| compound | system | functional | remark | (+2/+1) charge transition level above the VBM of amorphous InGaZn₄O₇ [eV] | (+1/0) charge transition level above the VBM of amorphous InGaZn₄O₇ [eV] |
|---|---|---|---|---|---|
| oxygen vacancy with incorporated nitrogen near the interface between amorphous Al₂O₃ and the amorphous InGaZn₄O₇ beneath it | within non-crystalline InGaZn₄O₇, 0.2 Å from interface no. 2 | r2SCAN meta-GGA | one site in one model; one charge is only metastable; the glass itself may hold the carrier; the same calculation in HSE06 missed its lab check | 1.61 | -0.10 |